Compound & Symmetry & Theory & Bulk modulus [GPa] & measured \\
\hline
caesium sulfide & P6$_{3}$/mmc, #194 & PBEsol & 19 & Cs2S (Pnma): bulk modulus 6.7 GPa \\